AlH$_2$(acac) on Co(0001), acac: acetylacetonate by rev-vdW-DF2 (remark: some starts fell apart, so it may be short-lived) -> longest C-O bond length within the adsorbate 1.43 Å, longest Al-H bond length within the adsorbate 1.92 Å
interstitial H near the interface of amorphous Al2O3 on bixbyite In2O3(001), 1.2 Å into the amorphous Al2O3 from interface 1, bonded to 1 O at charge +1, bonded to 2 In at charge -1, Fermi level at the VBM of bixbyite In2O3, against H2 molecules by r²SCAN (remark: one site in one model; its depth differs with its charge; not checked against measurements) -> formation energy (charge -1) 3.32 eV
hexagonal gallium nitride, P-for-N substitution adjacent to a Mn-for-Ga substitution, charge +2, spin 1, about C3v symmetry, nucleus: Ga with 4 N at 1.94 to 1.98 Å, 4.82 Å from the atom with the most spin by HSE (remark: the isotropic part lacks core polarization) -> principal ⁶⁹Ga hyperfine value (smallest in size) 1.00 MHz, principal ⁶⁹Ga hyperfine value (middle in size) 1.00 MHz, principal ⁶⁹Ga hyperfine value (largest in size) 2.19 MHz
aqueous conversion of [La(C6H4O2)2(H2O)5]⁻ (distorted capped square antiprismatic, singlet, ligand bound by 4 phenolic O) to [La(C6H4O2)2(H2O)3]⁻ (capped octahedral, singlet, ligand bound by 4 phenolic O), balanced by liquid water; ligand, in any protonation state: catecholate by LC-ωPBE-D3(BJ)/SMD//B3LYP-D4 with no outer waters (remark: not checked against measurements) -> standard Gibbs energy change at 25 °C -10.8 kJ/mol
missing Se atom near the interface between an h-BN overlayer and monolayer WSe$_2$, d = 1.6 Å from interface 1 into ML WSe$_2$ by TASK (remark: one site in one model; includes a wider rearrangement of the stack; the same calculation in HSE06 missed its lab check) -> transition level above valence band of monolayer WSe2 (0/-1) 1.14 eV
the reaction SiH2F2* → SiHF2* + H* on Si-terminated HfSi(210) (axes b < c < a) by optB88-vdW//rev-vdW-DF2 (remark: the same calculation in rev-vdW-DF2 missed its lab check) -> activation barrier from the adsorbed reactant 0.30 eV, energy of the transition state relative to the gas-phase reactant -1.00 eV
amorphous ternary oxide containing gallium and zinc in a mole ratio of 2 to 1, O atom (bonded to 2 Ga and 1 Zn; 3.38 Å from the defect) at interstitial H (charge -1; as a hydroxyl; nearest metals Zn at 2.3 Å, Ga at 2.4 Å, Zn at 2.9 Å, Ga at 2.9 Å and Ga at 3.1 Å) by LAK on r²SCAN geometries (remark: such values missed their lab check; a learned potential made the glass; metals trap two of the electrons; includes a lasting rearrangement of the glass) -> quadrupole coupling C_Q of ¹⁷O 4.83 MHz
(2×1)-reconstructed Si$_{0.5}$Ge$_{0.5}$(100) surface with each dimer atom terminated by one chlorine atom, etch step (*Ge)(*Si)GeCl2 + H(g) → (*Si)GeHCl2 + *Ge• (H• breaking the Ge-Ge back bond; once the site has reacted with 1 Cl2), at a site with one Ge that starts bonded to Cl at 2.18, Cl at 2.27, Si at 2.44 and Ge at 2.52 Å, whose 2.52 Å bond breaks, 1.22 nm² cell by r²SCAN+rVV10 (remark: not checked against measurements; includes the strain of a crowded layer; one random arrangement of the alloy; other bonds change too) -> reaction energy (from the separated reactants to the product) -1.85 eV
Al(Me-amd)I2* on mixed Al/Co-terminated CoAl(110), Me-amd: N,N'-dimethylacetamidinate by detailed balance with unit sticking on RPBE//rev-vdW-DF2 (remark: the same calculation in rev-vdW-DF2 missed its lab check on binding energies; an adsorbate has partly split) -> log10 of the desorption rate constant in s⁻¹ (200 °C) 0.4
amorphous ternary oxide containing indium and zinc in a mole ratio of 5 to 1, O atom (bonded to 4 In; 3.95 Å from the defect) at an O vacancy (charge 0; the missing O was bonded to 3 In; nearest metals In at 1.7 Å, In at 1.8 Å, In at 2.1 Å, In at 3.5 Å and In at 3.8 Å) by HSE06 on r²SCAN geometries (remark: such values missed their lab check; a learned potential made the glass; it may ionize in a larger cell) -> quadrupole coupling C_Q of ¹⁷O 1.96 MHz
otherwise pristine InAs(001)-(2×4)β2, reaction C2H5* → C2H5(g) (desorption of a radical) at a surface As atom, a neighbouring As bears nothing, the dimer is a top one, 2.96 nm² cell by HSE06-D3(BJ)//r²SCAN+rVV10 (remark: not checked against measurements) -> desorption energy 1.58 eV
the reaction Al(CH3)2* → Al(CH3)* + CH3* on Al-terminated Ni2Al3(10-11) by optB88-vdW//rev-vdW-DF2 (remark: the same calculation in rev-vdW-DF2 missed its lab check) -> activation barrier from the adsorbed reactant 0.00 eV